Simulation summary

When AgSb₂F₁₂ (silver(II) hexafluoroantimonate) in #2 (biaxially strained by +1.6% in the (001) plane) is calculated with r2SCAN+D3(BJ), the longest Ag–neighbour distance in the first coordination sphere is 2.148 angstrom and the lattice strain perpendicular to the (001) planes is -1.294 %. When Ir1 Sn4 in #68 (ε_[001] = -1%, uniaxial) is calculated with GGA-PBEsol (remark: doubtful), the DOS within ~0.2 eV of EF is 0.387 states/eV per atom and the E_strained − E_unstrained is 1.005 meV/atom. When Pt1 Ru1 in #123 is calculated with DFT-LDA, the DOS within ~0.2 eV of EF is 1.296 states/eV per atom and the mean Fermi velocity ⟨vF⟩ is 4.986 10⁵ m/s. When Cr7S8 in C2/m is calculated with MACE-MPA-0 (machine-learned potential) (remark: not the ground state; without LO-TO splitting), the highest phonon wavenumber at q = 0 (without LO–TO splitting) is 273 cm-1. We ran vdW-DF-cx on Sc4PtNi2Ga in R-3m (remark: doubtful: it includes the strain energy of another functional's geometry) and found that its formation enthalpy is -0.7 eV per atom. We ran r²SCAN on Ga5 Rh1 U1 in #123 (ε_[100] = +1.6%, uniaxial) (remark: without LO-TO splitting) and found that its highest phonon wavenumber at q = 0 (without LO–TO splitting) is 254 cm-1. We ran PBEsol+DMFT on Cl6 Cu2 Mo1 in #148 (biaxially strained by -1.5% in the (0001) plane) (remark: doubtful: the run may have ended in a false, metastable or unconverged electronic or spin state) and found that its maximum dynamically screened moment of a d shell in the paramagnetic state is 2.032 μ_B and its largest instantaneous d-shell magnetic moment is 2.516 μ_B. When IrCuAl2 in Cmme (-1.6% uniaxial strain along [010]) is calculated with r2SCAN+D3(BJ), the DOS within ~0.2 eV of EF is 0.077 states/eV per atom, the E_strained − E_unstrained is 3.422 meV/atom and the applied uniaxial stress (σ > 0 for tension) is -5.274 GPa. We ran DFT-LDA on Bi3 O9 Ru2 Sc1 in #12 (under 20 GPa) and found that its magnetic moment per atom is 0.0 Bohr magnetons per atom. When Co2 Cu3 Pt2 in #12 (biaxially strained by +1.5% in the (001) plane) is calculated with MACE-MPA-0 (machine-learned potential), the E_strained − E_unstrained is 5.093 meV/atom and the average in-plane stress (tensile positive) is 4.121 GPa. When Lu1 O3 Sb1 in #160 is calculated with GGA-PBEsol, the average volume per atom is 17 Å3/atom. When Be1 Pb3 S1 Te3 in #160 is calculated with PET-OMAD-S (machine-learned potential), the average volume per atom is 33 Å3/atom. We ran PET-OMat-S (machine-learned potential) on Al1 Pd1 Sr2 in #160 and found that its bulk modulus B is 37 GPa. We ran HSE on Ag2 Se2 Sr1 in #15 (with the lattice vectors of SrAg₂Te₂) and found that its electron effective mass is 0.19 m0. We ran r²SCAN on Al1 As1 In3 N3 in #6 (biaxially strained by -2.4% in the (100) plane) and found that its E_strained − E_unstrained is 15.25 meV/atom and its average in-plane stress (tensile positive) is -6.055 GPa. When Ba1 Cd1 Se4 Ti1 in #11 (biaxially strained by +1% in the (100) plane) is calculated with HSE, the computed minimum direct band gap is 2.546 eV. We ran r2SCAN+D3(BJ) on Cd1 N3 in #14 (remark: doubtful) and found that its electron effective mass is 0.49 m0. We ran PBEsol+DMFT on Fe1 Mo2 Pt9 in #123 (with the lattice vectors of Cr₂FePt₉) and found that its maximum dynamically screened moment of a d shell in the paramagnetic state is 2.811 μ_B and its largest instantaneous d-shell magnetic moment is 2.945 μ_B. We ran GGA-PBEsol on Cu1 Ru1 Zn2 in #221 and found that its DOS within ~0.4 eV of EF is 0.712 states/eV per atom, its spin polarization near EF is -4.93 %, its largest local spin magnetic moment μ_spin is 0.420 μ_B and its relative energy E_rel (reference: Fm-3m ordering) is 22.82 meV/atom. We ran PET-OMat-S+D3(BJ) (machine-learned potential) on Al1 Rb1 S2 in #84 (remark: without LO-TO splitting) and found that its highest phonon wavenumber at q = 0 (without LO–TO splitting) is 527 cm-1. We ran HSE on ordered FeAsTe₀.₅Se₀.₅ in #2 and found that its formation enthalpy is 0.0 eV per atom. When Ni4 Ru1 Si5 in #65 is calculated with r²SCAN, the DOS within ~0.2 eV of EF is 0.313 states/eV per atom. We ran EAM (force field) on Co3 Cu1 Pt3 in #8 (+4.5% shear, axes [001] and [010]) and found that its E_strained − E_unstrained is 6.767 meV/atom and its shear stress is 3.849 GPa. We ran GGA-PBEsol on O5 Ru1 W1 in #15 and found that its mass per unit volume is 5.826 g/cc, its average nearest-neighbour interatomic distance is 1.847 angstrom, its a-axis length is 7.030 angstrom, its b is 8.618 angstrom, its length of lattice vector c is 7.366 angstrom and its cell angle beta (conventional cell) is 111.2 degrees. When Ge2HfCl7F in Cm is calculated with DFT-LDA (remark: doubtful), the direction-averaged hole mass mh (harmonic mean) is 2.307 m0. We ran GGA-PBEsol on P1 S1 U1 in #129 and found that its formation enthalpy is -1.2 eV per atom. We ran SevenNet-l3i5 (machine-learned potential) on Hg5 Mg1 Te6 in #155 and found that its formation enthalpy is -0.2 eV per atom. When AlB4N5 in I-4 is calculated with TPSS, the direction-averaged hole mass mh (harmonic mean) is 0.589 m0. We ran GGA-PBEsol on NaLi2AcBi2 in P-3m1 and found that its formation enthalpy is -0.7 eV per atom. We ran r²SCAN on Re1 S4 Sn1 in #12 and found that its magnetic moment per atom is 0.4 Bohr magnetons per atom. When Cu3 Pt4 in #139 (with the lattice vectors of Au₄Cu₃) is calculated with HSE (remark: doubtful: it relaxed to a cell whose proportions differ from the given one's by over 8%), the DOS within ~0.2 eV of EF is 0.537 states/eV per atom. We ran HSE on Hf1 Nb1 Pt2 Se8 in #12 (with the lattice vectors of NbHfPt₂S₈) and found that its computed Eg is 0.0 eV.